crystal & system & functional & remark & ¹⁷O quadrupolar coupling constant C_Q [MHz] & quadrupolar asymmetry parameter η_Q \\
\hline
amorphous InGaZnO4 of low density (5.53 g/cm³) & O atom (bonded to 2 In, 1 Ga and 1 Zn; to 1 In, 1 Ga and 1 Zn without the defect; 2.55 Å from the defect) at an O vacancy (charge +2; the missing O was bonded to 1 In, 1 Ga and 2 Zn; nearest metals Ga at 2.4 Å, In at 2.5 Å, Zn at 2.5 Å, Zn at 2.8 Å and Ga at 3.2 Å) & r²SCAN & such values missed their lab check; a learned potential made the glass & -2.91 & 0.83 \\